DFT results

Formula, Space group, Functional, Remark, Formation energy from the elements [eV atom⁻¹]
tetragonal ordered Hf₀.₇₅Zr₀.₂₅C, "P4/mmm, no. 123", r2SCAN-L, doubtful: it includes the strain energy of another functional's geometry, -1.10